crystal & functional & remark & result \\
\hline
(331) boundary between rutile SnO$_2$ grains tilted symmetrically about [1-10] & r²SCAN & not checked against measurements; a lower structure may exist & work of separation W$_{sep}$ to relaxed, clean crystal surfaces 1.89 J/m2 \\
(10-13)[1-210] STGB in hcp Re & r²SCAN & not checked against measurements & work of separation W$_{sep}$ to relaxed, clean crystal surfaces 6.39 J/m2; bulk cleavage energy on the grain boundary planes 6.96 J/m2 \\